undoped tetragonal HfO<sub>2</sub> (P42/nmc) with charge-uncompensated vacancies on 1.56% of O sites, clamped to the polar phase's (111) plane at 0% biaxial strain, in its own lowest orientation, Hf32O63 cell | r2SCAN+rVV10 | ρ: 10.602 g/cm3 | effective polar phonon frequency: 147 cm^-1
Mo<sub>72</sub>N<sub>18</sub>O<sub>10</sub> (amorphous), melt-quenched | GGA-PBEsol (remark: a learned potential made the glass) | ρ: 9.32 g/cm3
solid C3H9B (SMILES CB(C)C), molecular crystal, space group C2/c, 4 formula units per primitive cell | rev-vdW-DF2 (remark: the volume may be wrong, to judge by measurements) | mass density: 0.806 g/cm3 | unit-cell length along the unique axis: 10.725 Å
tetragonal WSi<sub>2</sub> (space group I4/mmm), randomly distributed H interstitials, 12.2 per 100 lattice sites | GGA-PBEsol | mass density: 9.65 g/cm3 | (V − V<sub>perfect</sub>)/V<sub>perfect</sub> at equal number of lattice sites (uncertainty ≥ 0.5 pp): 3.3 %
Ga-doped wurtzite Al<sub>0.75</sub>Sc<sub>0.25</sub>N with Ga on 16.7% of cation sites, (0001) film at -2% biaxial strain, one quasi-random Al28Sc12Ga8N48 cell | r2SCAN+rVV10 | ρ: 3.918 g/cm3 | effective polar phonon frequency perpendicular to c: 628 cm^-1 | effective polar-mode frequency along the c-axis: 551 cm^-1
t-HfO<sub>2</sub>:Y (P42/nmc) with 6.25% Y on the cation sublattice and 1.56% charge-compensating V_O on the O sublattice, stress-free, one quasi-random Hf30Y2O63 cell | r2SCAN+rVV10 | ρ: 10.255 g/cm3 | effective polar phonon frequency: 169 cm^-1
tetragonal polymorph of ZrO<sub>2</sub> (P42/nmc) with titanium replacing 6.25% of the host cations, clamped to the polar phase's (001) plane at -3% biaxial strain, in its own lowest orientation, one quasi-random Zr30Ti2O64 cell | r2SCAN+rVV10 | ρ: 6.087 g/cm3 | effective polar phonon frequency: 236 cm^-1
monoclinic P21/c HfO<sub>2</sub> doped with 12.5% Ti on the cation sites, stress-free, one quasi-random Hf28Ti4O64 cell | r2SCAN+rVV10 | ρ: 9.589 g/cm3 | effective polar phonon frequency: 335 cm^-1